Relaxed structures from a DFT study of the reaction MoO2Br2* → MoOBr2* + O* on Si-terminated tetragonal MoSi2(112) precovered with 8.1 Cl per nm²

They can include metastable forms and reference structures, such as a clean host or a free molecule. Learned potentials proposed many of the starting structures, and made any amorphous part.

A slab (Cl10Mo24Si60), relaxed in rev-vdW-DF2 with the first 48 atoms held:
94
Lattice="12.8556 0 0 -3.222 9.6417 0 0 0 27.5" pbc="T T F"
Si 3.178 3.18 6
Si 9.606 3.18 6
Si -0.039 6.394 6
Si 6.389 6.394 6
Si 3.172 9.608 6
Si 9.6 9.608 6
Si 5.609 2.397 6.673
Si 12.036 2.397 6.673
Si 2.392 5.611 6.673
Si 8.82 5.611 6.673
Si -0.825 8.825 6.673
Si 5.603 8.825 6.673
Mo 1.581 1.583 7.321
Mo 8.009 1.583 7.321
Mo 4.793 4.797 7.321
Mo 11.22 4.797 7.321
Mo 1.576 8.011 7.321
Mo 8.004 8.011 7.321
Si 3.982 0.769 7.968
Si 10.41 0.769 7.968
Si 0.765 3.983 7.968
Si 7.193 3.983 7.968
Si 3.977 7.197 7.968
Si 10.404 7.197 7.968
Si 3.196 3.199 8.641
Si 9.624 3.199 8.641
Si -0.02 6.413 8.641
Si 6.407 6.413 8.641
Si 3.191 9.627 8.641
Si 9.619 9.627 8.641
Mo 5.597 2.385 9.289
Mo 12.024 2.385 9.289
Mo 2.38 5.599 9.289
Mo 8.808 5.599 9.289
Mo -0.836 8.813 9.289
Mo 5.591 8.813 9.289
Si 1.57 1.571 9.937
Si 7.997 1.571 9.937
Si 4.781 4.785 9.937
Si 11.209 4.785 9.937
Si 1.564 7.999 9.937
Si 7.992 7.999 9.937
Si 4 0.787 10.609
Si 10.428 0.787 10.609
Si 0.784 4.001 10.609
Si 7.212 4.001 10.609
Si 3.995 7.215 10.609
Si 10.423 7.215 10.609
Mo 3.194 3.198 11.211
Mo 9.598 3.182 11.302
Mo -0.013 6.41 11.27
Mo 6.416 6.427 11.304
Mo 3.18 9.601 11.277
Mo 9.625 9.636 11.287
Si 8.882 5.548 11.842
Si 5.586 2.401 11.887
Si 12.042 2.422 11.871
Si 2.399 5.58 11.886
Si 5.521 8.88 11.884
Si -0.834 8.8 11.965
Si 4.796 4.809 12.456
Si 8.123 8.11 12.457
Si 1.671 1.658 12.644
Si 1.648 7.975 12.585
Si 11.229 4.828 12.738
Si 7.982 1.599 12.761
Mo 4.004 0.777 13.129
Mo 0.815 4.037 13.134
Mo 10.41 0.774 13.182
Mo 7.093 4.045 13.243
Mo 10.416 7.163 13.162
Mo 4.049 7.108 13.267
Si -0.084 0.455 13.833
Si 9.843 3.127 13.838
Si 6.306 0.332 13.87
Si -0.035 6.345 13.863
Si 8.131 6.282 14.029
Si 6.324 8.025 14.015
Si 2.869 2.848 14.449
Si 5.295 2.641 14.521
Si 2.531 5.372 14.491
Si -0.77 2.751 14.613
Si 5.687 5.659 14.63
Si 0.214 8.583 14.659
Cl -2.712 8.614 15.311
Cl 8.465 3.524 15.443
Cl 3.508 8.468 15.388
Cl 6.593 9.554 15.595
Cl 2.288 2.216 16.372
Cl 5.676 2.21 16.551
Cl 2.264 5.608 16.552
Cl 11.765 2.64 16.676
Cl 5.74 5.702 16.713
Cl 0.311 8.506 16.733
